Simulation summary

Compound; Space group; Theory; Result
Zr5CAs3; P63/mcm; r²SCAN; "average Bader charge of Zr 1.41 e; average Bader charge of C -1.96 e; average Bader charge of As -1.70 e"
Sr2Ca5Sn3N2; Cmmm; r²SCAN; "average Bader charge of Sr 1.30 e; average Bader charge of Ca 1.36 e; average Bader charge of Sn -1.76 e; average Bader charge of N -2.07 e"
CrGeOS; Amm2; r2SCAN+rVV10; "average Bader charge of Cr 1.36 e; average Bader charge of Ge 0.87 e; average Bader charge of O -1.28 e; average Bader charge of S -0.95 e"
Mg5Pd3; P-62m; r²SCAN; "average Bader charge of Mg 1.49 e; average Bader charge of Pd -2.48 e"
AgMoO2(AsO4); P212121; r²SCAN; "average Bader charge of Ag 0.82 e; average Bader charge of Mo 2.83 e; average Bader charge of As 2.86 e; average Bader charge of O -1.09 e"
BaGa2Se2S2; Cccm; r2SCAN+rVV10; "average Bader charge of Ba 1.53 e; average Bader charge of Ga 1.20 e; average Bader charge of Se -0.92 e; average Bader charge of S -1.04 e"
TlCdBrCl2; Cmcm; r2SCAN+rVV10; "average Bader charge of Tl 0.75 e; average Bader charge of Cd 1.14 e; average Bader charge of Br -0.61 e; average Bader charge of Cl -0.64 e"
Pd3AuB; C2/m; r²SCAN; "average Bader charge of Pd -0.07 e; average Bader charge of Au -0.12 e; average Bader charge of B 0.33 e"
VWSe2S2; P-6m2; r2SCAN+rVV10; "average Bader charge of V 1.33 e; average Bader charge of W 1.48 e; average Bader charge of Se -0.66 e; average Bader charge of S -0.74 e"
KYb(SO4)2; P-1; r²SCAN; "average Bader charge of K 0.90 e; average Bader charge of Yb 2.31 e; average Bader charge of S 4.11 e; average Bader charge of O -1.43 e"
SrLaCoFeO6; Cm; r2SCAN+U; "average Bader charge of Sr 1.62 e; average Bader charge of La 2.18 e; average Bader charge of Co 1.66 e; average Bader charge of Fe 1.93 e; average Bader charge of O -1.23 e"
CaRe3(OH)3S4·3H2O; P-3; r2SCAN+rVV10; "average Bader charge of Ca 1.66 e; average Bader charge of Re 1.13 e; average Bader charge of O -1.27 e; average Bader charge of H 0.61 e; average Bader charge of S -0.73 e"
Ti5Ta5P6; Amm2; r²SCAN; "average Bader charge of Ti 1.19 e; average Bader charge of Ta 0.93 e; average Bader charge of P -1.76 e"
ScAuGa; P-6m2; r²SCAN; "average Bader charge of Sc 1.63 e; average Bader charge of Au -1.44 e; average Bader charge of Ga -0.18 e"
DyCuW2O8; P-1; r²SCAN; "average Bader charge of Dy 2.32 e; average Bader charge of Cu 0.83 e; average Bader charge of W 3.08 e; average Bader charge of O -1.16 e"
TiV2Ir; F-43m; r²SCAN; "average Bader charge of Ti 1.31 e; average Bader charge of V 0.64 e; average Bader charge of Ir -2.60 e"
Ba3Sr3Ca; C2/m; r²SCAN; "average Bader charge of Ba 0.49 e; average Bader charge of Sr 0.02 e; average Bader charge of Ca -1.52 e"
VP4O12; C2/m; r2SCAN+U; "average Bader charge of V 2.34 e; average Bader charge of P 3.87 e; average Bader charge of O -1.48 e"
PdThTe2; P3m1; r2SCAN+rVV10; "average Bader charge of Pd -0.57 e; average Bader charge of Th 1.98 e; average Bader charge of Te -0.71 e"
TmH2Cl; R-3m; r2SCAN+rVV10; "average Bader charge of Tm 1.96 e; average Bader charge of H -0.63 e; average Bader charge of Cl -0.70 e"
ordered Hf1.5Ti0.5Zn; P4/mmm; r²SCAN; "average Bader charge of Hf 0.59 e; average Bader charge of Ti 0.46 e; average Bader charge of Zn -1.12 e"
CaCuP; P-6m2; r²SCAN; "average Bader charge of Ca 1.43 e; average Bader charge of Cu -0.15 e; average Bader charge of P -1.28 e"
Cs2RaAm2O7; I4/mmm; r²SCAN; "average Bader charge of Cs 0.85 e; average Bader charge of Ra 1.62 e; average Bader charge of Am 2.40 e; average Bader charge of O -1.16 e"
PbSnTeO6; P-31c; r²SCAN; "average Bader charge of Pb 1.56 e; average Bader charge of Sn 2.56 e; average Bader charge of Te 3.39 e; average Bader charge of O -1.25 e"
DyPdAs; Pnma; r²SCAN; "average Bader charge of Dy 1.63 e; average Bader charge of Pd -0.54 e; average Bader charge of As -1.09 e"
LaYSb; I4/mmm; r2SCAN+rVV10; "average Bader charge of La 1.21 e; average Bader charge of Y 0.83 e; average Bader charge of Sb -2.04 e"
Co4AlGe3; R3; r²SCAN; "average Bader charge of Co -0.44 e; average Bader charge of Al 1.95 e; average Bader charge of Ge -0.06 e"
rock-salt HgTe; -; r2SCAN+rVV10; "average Bader charge of Hg 0.15 e; average Bader charge of Te -0.15 e"
Ti3Ni7; P-1; r²SCAN; "average Bader charge of Ti 1.44 e; average Bader charge of Ni -0.62 e"
Ca3Cu; Pnma; r²SCAN; "average Bader charge of Ca 1.02 e; average Bader charge of Cu -3.07 e"
BaZnGa; P-6m2; r²SCAN; "average Bader charge of Ba 1.20 e; average Bader charge of Zn -0.46 e; average Bader charge of Ga -0.74 e"
YCoFeO5; P21/c; r2SCAN+U; "average Bader charge of Y 2.28 e; average Bader charge of Co 1.69 e; average Bader charge of Fe 1.89 e; average Bader charge of O -1.17 e"